Calculated properties

We ran DFT-PBEsol on WIrCo2 (space group Cmcm) (+1.6% biaxial strain in the (010) plane) and found that its total magnetic moment per atom is 0.15 μB/atom.
We ran DFT-r2SCAN on Zn4Co3Fe (space group P4/mmm) (-1.5% biaxial strain in the (001) plane) and found that its total magnetic moment per atom is 0.84 μB/atom.
We ran DFT-PBEsol on MnSeO4 (space group Cmcm) (-2.25% biaxial strain in the (001) plane) and found that its total magnetic moment per atom is 0.83 μB/atom.
We ran DFT-r2SCAN on Al5CoPt4 (space group P4/mmm) (+4.5% shear strain between [001] and [100]) and found that its total magnetic moment per atom is 0.09 μB/atom.
When Al3CuCo3 (space group R3m) is calculated with HSEsol, the total magnetic moment per atom is 0.73 μB/atom.
We ran PBEsol+SOC on FeGa4 (space group P4/mmm) and found that its total magnetic moment per atom is 0.29 μB/atom.
We ran r²SCAN+rVV10 on CrAs2Se6 (space group R3) (+2.4% biaxial strain in the (0001) plane) and found that its total magnetic moment per atom is 0.22 μB/atom.
When PdCoIr2Si2 (space group P3m1) (on the lattice of Ir2CoNiSi2) is calculated with DFT-r2SCAN, the total magnetic moment per atom is 0.16 μB/atom.
We ran DFT-r2SCAN on Ni3Pt (space group P63/mmc) and found that its total magnetic moment per atom is 0.71 μB/atom. Experimentally, Ni0.75Pt0.25 (alloy) has a saturation moment per atom of 0.44 μB.
When AlErP2O8 (space group I-4m2) is calculated with DFT-PBEsol, the total magnetic moment per atom is 0.25 μB/atom.
When Zn3Co5 (space group Cmmm) is calculated with DFT-PBEsol, the total magnetic moment per atom is 0.83 μB/atom.
When MnTe2 (space group R-3m) (-1.6% biaxial strain in the (0001) plane) is calculated with rev-vdW-DF2, the total magnetic moment per atom is 0.89 μB/atom.
We ran DFT (LDA) on Cr2Mg2O7 (space group C2/m) (spins 120° spiral) and found that its total magnetic moment per atom is 0.00 μB/atom.
We ran r²SCAN-L on PbFe2Sr3O9 (space group P-3m1) and found that its total magnetic moment per atom is 0.53 μB/atom.
We ran DFT (LDA) on Al4Pt2Mn (space group R-3m) and found that its total magnetic moment per atom is 0.25 μB/atom.
We ran DFT (LDA) on NbCo4Pt (space group F-43m) (+1.5% biaxial strain in the (001) plane) and found that its total magnetic moment per atom is 0.62 μB/atom.
We ran DFT-r2SCAN on NpOSe (space group P4/nmm) (+2.4% uniaxial strain along [100]) (remark: doubtful: the cells may be in different spin or electronic states, so their differences needn't come from the stated change) and found that its total magnetic moment per atom is 1.00 μB/atom.
We ran DFT-HSE06 on Mn2LaSiN (space group Cmcm) (-0.75% uniaxial strain along [100]) and found that its total magnetic moment per atom is 0.00 μB/atom.
We ran DFT (LDA) on CoAgF4 (space group Cmmm) and found that its total magnetic moment per atom is 0.00 μB/atom.
When Cu2Ni3Ag (space group P-3m1) (on the lattice of CoNi3Cu2) is calculated with DFT-r2SCAN, the total magnetic moment per atom is 0.20 μB/atom.
We ran r²SCAN+D3(BJ) on V2Hf2S5Se3 (space group Pm) and found that its total magnetic moment per atom is 0.18 μB/atom.
When Pr2PdZnO6 (space group R-3) is calculated with PBEsol+SOC, the total magnetic moment per atom is 0.39 μB/atom.
We ran PBEsol+SOC on Sn2Mn2U (space group I4/mmm) (remark: not the ground state) and found that its total magnetic moment per atom is 1.34 μB/atom.
When CrPt4Ni3 (space group I4/mmm) (-3.6% uniaxial strain along [001], other dimensions held) is calculated with DFT-HSE06, the total magnetic moment per atom is 0.91 μB/atom.